RPBE gives SnCd<sub>2</sub>Se<sub>2</sub>Te (space group P-3m1, trigonal) a theoretical bandgap energy of 0.0 eV.
LDA predicts that AlSiGeNbO<sub>8</sub> (space group I-4m2, tetragonal) has a mean atomic volume of 10 Å³/atom.
PBEsol predicts that CsGaOSe (space group Pmm2, orthorhombic) has a longest O–neighbour distance in the first coordination sphere of 1.955 Å.
MACE-MPA-0 (machine-learned potential) predicts that Co<sub>3</sub>Cu<sub>2</sub> (space group Immm, orthorhombic) (-0.8% uniaxial strain along [100]) has a mean atomic volume of 11 Å³/atom.
HSE03 predicts that SbFeO<sub>2</sub>F<sub>2</sub> (space group C2/c, monoclinic) (at 2 GPa) has a theoretical direct band gap of 2.106 eV and a largest local spin magnetic moment μ<sub>spin</sub> of 4.272 μ_B.
PBE predicts that LaMnCo (space group Imma, orthorhombic) (+3% biaxial strain in the (001) plane) has a magnetic moment per atom of 1.1 μB per atom.
vdW-DF-cx gives Rh2O3(II)-type indium oxide a theoretical direct band gap of 0.896 eV. Experimentally, In2O3 (cubic, Ia-3) has a band gap of 2.8 eV (direct).
PBE gives Co2AgPd (space group P-6m2) (-1.6% uniaxial strain along [1-100]) a mean ε<sub>trans</sub> of 0.523 %.